An O atom (bonded to 2 In and 1 Ga; 3.44 Å from the defect) at an O vacancy with one H 4.2 Å away (charge -1; as H on metal; the missing O was bonded to 1 In and 2 Ga; the metals nearest to the vacant site are Zn at 1.7 Å, In at 1.8 Å, In at 2.3 Å, In at 2.4 Å and Ga at 3.5 Å) in amorphous In-Ga-Zn oxide (In:Ga:Zn = 4:1:1) was studied in HSE06 on r2SCAN geometries (remark: such values missed their lab check; a learned potential made the glass; metals trap two of the electrons, and in HSE06 such forms are almost never as stable as charge +1), where its ¹⁷O NMR quadrupolar coupling parameter C_Q equals 5.60 MHz.

Within r2SCAN+rVV10, praseodymium-doped ZrO2 in the polar Pca2_1 phase, Pr on 6.25% of cation sites with compensating V_O on 1.56% of O sites (zero stress, one Zr30Pr2O63 SQS supercell, coherent switching path through the t-phase) (remark: not checked against measurements) is found to have a ferroelectric switching barrier of 42.4 meV per formula unit, an E_reversed − E_initial (dopants fixed in place) of 33.2 meV per formula unit and a spontaneous polarization Ps (half the switched charge along c) of 46.6 μC/cm2.

Within HSE06 on r2SCAN geometries, an In atom (bonded to 5 O and 1 H; to 6 O without the defect; 2.01 Å from the defect) at an O vacancy holding one H (charge +1; as H on metal; the missing O was bonded to 1 In and 2 Ga; nearest metals Ga at 2.0 Å, In at 2.1 Å, Ga at 3.0 Å, Ga at 3.1 Å and Ga at 3.6 Å) in In-Ga-O in the amorphous phase (In:Ga at. ratio 1:5) (remark: such values missed their lab check, which had only other elements; a learned potential made the glass) is found to have a ¹¹⁵In quadrupole coupling C_Q (eQV_zz/h) of 219 MHz.

rutile GeO2 (P42/mnm) with Nb at 2.08% of the Ge positions and a dopant density of 7.5 × 10²⁰ /cm³ (neutral dopants arranged periodically, cell fixed to the undoped r2SCAN cell) was studied in DFT-r2SCAN (remark: not checked against measurements), where its average linear lattice strain if the cell were allowed to relax equals 0.206 %, its c-axis lattice strain upon cell relaxation equals 0.337 %, its in-plane lattice strain (⊥ c) on relaxing the cell equals 0.141 %, its Δa/a per unit doping concentration equals 2.77 Å³ and its theoretical bandgap variation arising from impurity-induced lattice strain alone equals -0.095 eV.

Within r2SCAN+rVV10 on r2SCAN geometries, the recoil ejection of N from the surface of AlN(10-10) with one OH on each top Al and one H on each top N (N recoil perpendicular to and away from the surface, site 3.08 Å below the outermost atom, 4 N–Al surface bonds, cell area 0.93 nm², 0 K) (remark: not checked against measurements) is found to have an energy cost of removing a neutral nitrogen atom with all atomic positions fixed of 11.85 eV.

The ligand transfer O* + NbF5 → O-NbF4* + F*, which hands F to a top Sn atom (originally bonded to 5 O) on clean SnO2(110) (rutile) (1.29 nm² surface cell) was studied in HSE06-D3(BJ)//r2SCAN+rVV10 (remark: not checked against measurements; sensitive to the slab's thickness; the ligand ends on another atom), where its reaction energy relative to the separated reactants equals -2.91 eV.

adsorbed IrF6 on IrAl(110) (mixed Al/Ir termination, CH3 precoverage 6.8 nm⁻²) (surface cell area 1.02 nm²) was studied in rev-vdW-DF2 (remark: this method missed its lab check on clean surfaces; an adsorbed state may be short-lived), where its energy of adsorption (negative = exothermic) equals -3.82 eV.

O interstitial near the amorphous HfO2/amorphous InGaZnO4 interface (0.7 Å inside amorphous InGaZnO4 from interface 2, 1×Hf + 1×In + 1×O bonding in charge state +1, 2×Hf + 1×In in charge state -2) was studied in DFT-r2SCAN (remark: one site in one model; the glass itself may hold the carrier; the same calculation in HSE06 missed its lab check), where its trap energy ET − EV for the +1/0 transition, with respect to the a-InGaZnO4 valence band equals 0.72 eV.

The reaction GeH3* + H* → GeH2* + H2(g) (elimination from an adsorbed fragment; the group's H leaves with the other site's H) at the two atoms of one dimer (Ge-GeH3 and Ge-H) on otherwise hydrogen-covered silicon (001)-(2×1) surface (2.36 nm² surface cell) was studied in rev-vdW-DF2//r2SCAN+rVV10 (remark: not checked against measurements; the path ends above the lowest product, and the step's own rise may be far lower; the path's product lies well above the lowest), where its overall energy barrier including desorption (largest rise from any state to a later one) equals 1.79 eV.

An O atom (bonded to C and Si) of intact adsorbed SiPh(OMe)3 on amorphous Al2O3 with 7.2 OH per nm² (coverage 0.45 per nm²) was studied in HSE06 ΔSCF on r2SCAN+rVV10 geometries (remark: its lab check passed, but had no case like this; one small patch, and a learned potential made the glass; the surface is metastable, as it has a lower form), where its O 1s core ionization energy (relative to the vacuum level of the surface with no adsorbate, calibrated using one experimental peak) equals 537.96 eV and its O 1s binding energy shift relative to the substrate peak equals 1.97 eV.

Within transition-state theory on PBEsol, an isolated Bi adatom at the B-type step (triangular microfacet) on Rh(111) (remark: the same calculation in r2SCAN+rVV10 missed its lab check on barriers) is found to have a hopping rate per path for step descent at 25 °C of 3.5 s⁻¹, a hopping rate per path for step descent at 100 °C of 740 s⁻¹, a hopping rate per path for step descent at 250 °C of 320000 s⁻¹ and a hopping rate per path for step descent at 400 °C of 9.4e+06 s⁻¹.

Within r2SCAN with a full core hole, an O atom (of a hydroxyl; neighbours In at 2.18 Å (which has 5 O), In at 2.30 Å (5 O), In at 2.35 Å (6 O); H at 0.977 Å; 0.98 Å from the defect) at interstitial H (charge +1; as a hydroxyl; nearest metals In at 2.6 Å, In at 2.6 Å, In at 2.7 Å, Ga at 2.8 Å and Ga at 2.8 Å) in amorphous InGaZnO4 of low density (5.53 g/cm³) (1 eV broadening, energy scale calibrated to ZnO's measured peak) (remark: not checked against measurements; a learned potential made the glass; includes a lasting rearrangement of the glass) is found to have a maximum cross-section σ_max of the 1st of 3 O K-edge absorption peaks of 1.32 Mb, an O K-edge XANES peak height (absolute cross section, 2nd of 3 peaks) of 1.28 Mb and an O K-edge absorption cross section at the 3rd of 3 peaks of 0.41 Mb.

Ni on W's site beside a vacancy of S in free-standing monolayer 2H-WS2 was studied in DFT-HSE06 (remark: a hybrid suits the metal reservoir poorly; a lower bound, as the guest's own compounds aren't counted; not checked against measurements), where its formation energy of the neutral defect under W-rich conditions, with μ_Ni referenced to fcc Ni equals 4.57 eV and its formation energy of the neutral defect under S-rich conditions, with μ_Ni referenced to fcc Ni equals 3.20 eV.

A Na-for-Ni substitution (Na_Ni) in Ni2Si (dinickel silicide) in Pnma, orthorhombic (most favorable crystallographically distinct site, rich conditions limited only by the pure elements or spontaneous vacancies, no other intermetallics or compounds included) was studied in optB86b-vdW on r2SCAN geometries (remark: not checked against measurements), where its Na impurity formation energy in the Ni-rich limit, referenced to bulk Na equals 2.55 eV and its Na impurity formation energy in the Si-rich limit, referenced to bulk Na equals 1.75 eV.

Within ωB97M-V//ωB97X-D3(BJ), the gas-phase reaction between SiH3N(CH3)2 and NH2 yielding SiH3N(CH2)(CH3) and NH3 by abstraction is found to have an enthalpy of reaction at 298 K of -65.8 kJ mol⁻¹, a reaction Gibbs free energy (T = 100 °C, p = 1 bar) of -69.4 kJ mol⁻¹, a reaction Gibbs free energy (T = 200 °C, p = 1 bar) of -70.5 kJ mol⁻¹, a reaction Gibbs free energy (T = 300 °C, p = 1 bar) of -71.7 kJ mol⁻¹ and a reaction Gibbs free energy (T = 400 °C, p = 1 bar) of -72.9 kJ mol⁻¹.

An O atom (bonded to 2 In and 2 Zn; 3.45 Å from the defect) at interstitial H (charge -1; as H on metal; nearest metals In at 1.7 Å, Ga at 2.5 Å, Ga at 3.1 Å, Ga at 3.1 Å and In at 3.2 Å) in amorphous oxide with a metal composition of In:Ga:Zn = 1:2:1 was studied in LAK on r2SCAN geometries (remark: such values missed their lab check; a learned potential made the glass; usually not the lowest form at this charge; the sign means little, as η is near 1), where its ¹⁷O NMR quadrupolar coupling parameter C_Q equals 1.88 MHz.

Ge_Pd at the 1/2⟨110⟩ edge dislocation in Pd (palladium) in Fm-3m, cubic (b = 1/2⟨110⟩, ξ ∥ ⟨112⟩, (111) glide plane, defect repeated periodically every 9.5 Å along the line) was studied in RPBE on PBEsol geometries (remark: the same calculation in r2SCAN missed its lab check in other metals), where its binding energy to the dislocation (positive = attractive) equals 0.30 eV.

Mo(C6H6)2 on the (321) surface of molybdenum precovered with 1.2 C6H6 species per nm² (surface cell area 1.67 nm²) was studied in rev-vdW-DF2 (remark: an adsorbate's ring lies on the surface, and has nearly left its metal), where its shortest Mo(adsorbate)–Mo(surface) bond length equals 2.62 Å, its minimum adsorbate–surface C–Mo distance equals 2.18 Å, its longest carbon-carbon bond length in the adsorbate equals 1.50 Å and its max. Mo-C bond length (adsorbate) equals 2.67 Å.

Within HISS, Al_Zr near the a-ZrO2/a-Al2O3 interface (2.7 Å into the amorphous ZrO2 from interface 1, at a site bonded to 8 O, Fermi level at the VBM of amorphous ZrO2, against fcc Al and hcp Zr) (remark: one site in one model; not converged with the cell's size; a hybrid's energy for a metal is a doubtful reference; not checked against measurements) is found to have a defect formation energy in charge state -1 of 6.38 eV.

An Y-for-Zr substitution (Y_Zr) in zircon-type ZrSiO4 (charge -1, atom: Si with 4 O at 1.61 to 1.63 Å, 3.0 Å from the defect) was studied in HSE06 ΔSCF on r2SCAN geometries (remark: such values missed their lab check; the frozen core may make Si's shifts 10 to 20% too large), where its Si 2p core-level binding energy shift from the defect-free crystal equals -0.44 eV.

Within r2SCAN+rVV10, strontium-doped Hf0.5Zr0.5O2 in the polar Pca2_1 phase, Sr on 3.12% of cation sites with compensating V_O on 1.56% of O sites ((111) film, equibiaxial strain +1%, one SQS realization (Zr16Hf15SrO63), lowest unconstrained path found for polarization switching in 32 f.u.) is found to have a V/N_cation at the transition state of 33.81 Å³ and a theoretical VBM–CBM gap (at the transition state) of 4.5 eV.

Within DFT-r2SCAN, a Ga atom (bonded to 4 O; 3.49 Å from the defect) at an O vacancy holding two H (charge 0; as two H on metals; the missing O was bonded to 3 Ga; nearest metals Ga at 1.6 Å, Ga at 2.0 Å, Ga at 2.1 Å, Ga at 3.0 Å and Ga at 3.6 Å) in amorphous form of Ga2O3 (remark: not checked against measurements; a learned potential made the glass; with the core hole its sign may differ) is found to have an initial-state gallium 1s core-electron binding energy minus its mean value in the film without defects of -0.19 eV and an initial-state chemical shift of the Ga 1s XPS binding energy from the same atom's defect-free value of 0.00 eV.

Within HSE06 on r2SCAN+rVV10 geometries, polar orthorhombic (Pca21) ZrO2 ((101) film at 0% biaxial strain, lowest unconstrained path found for polarization reversal in 32 formula units) is found to have a theoretical VBM–CBM gap (at the transition state) of 5.8 eV.

the gas-phase oxidative addition Rh(EtCp) + HF → RhH(EtCp)F was studied in ωB97M-V//ωB97X-D3(BJ) (remark: this method missed its lab check on transition metals' reaction enthalpies), where its enthalpy of reaction at 298 K equals -110.0 kJ mol⁻¹, its reaction Gibbs free energy (T = 100 °C, p = 1 bar) equals -51.1 kJ mol⁻¹, its reaction Gibbs free energy (T = 200 °C, p = 1 bar) equals -35.0 kJ mol⁻¹, its reaction Gibbs free energy (T = 300 °C, p = 1 bar) equals -18.9 kJ mol⁻¹ and its reaction Gibbs free energy (T = 400 °C, p = 1 bar) equals -2.9 kJ mol⁻¹.